DFT-r2SCAN run on Y3BBr3 (I4132) finished: bulk modulus K = 45 GPa
r²SCAN+rVV10 run on TbPdIn (P-62m) finished: bulk modulus K = 100 GPa
DFT-r2SCAN run on CaNi (Cmcm) finished: bulk modulus K = 47 GPa
r²SCAN+rVV10 run on K2Se2O7 (C2/c) finished: bulk modulus K = 31 GPa
r²SCAN+rVV10 run on LiIrSn4 (I4/mcm) finished: bulk modulus K = 85 GPa
DFT-r2SCAN run on Fe5Ge2 (R-3m) finished: bulk modulus K = 150 GPa
r²SCAN+rVV10 run on MgZnSeS (Pna21) finished: bulk modulus K = 64 GPa
DFT-r2SCAN run on MnFeAl4 (P4/mmm) finished: bulk modulus K = 116 GPa
DFT-r2SCAN run on TbPd5Sn (P4/mmm) finished: bulk modulus K = 136 GPa
DFT-r2SCAN run on ScFe6Ga6 (Immm) finished: bulk modulus K = 131 GPa
DFT-r2SCAN run on Na3Pd (Fm-3m) finished: bulk modulus K = 22 GPa
r²SCAN+rVV10 run on Ga2Se2S (Imm2) finished: bulk modulus K = 38 GPa
DFT-r2SCAN run on VCu3Si8P12 (P1) finished: bulk modulus K = 101 GPa
r²SCAN+U run on LiMnTiO4 (P4322) finished: bulk modulus K = 122 GPa
r²SCAN+rVV10 run on RbNdS2 (R-3m) finished: bulk modulus K = 45 GPa
DFT-r2SCAN run on LaAuTe2 (Pbcm) finished: bulk modulus K = 44 GPa